Calculated properties

compound & symmetry & system & theory & calculated bandgap [eV] \\
\hline
ordered In0.5Al0.25Ga0.25Se & P1 & +1.6% biaxial strain parallel to (010) & HSE06 & 0.76 \\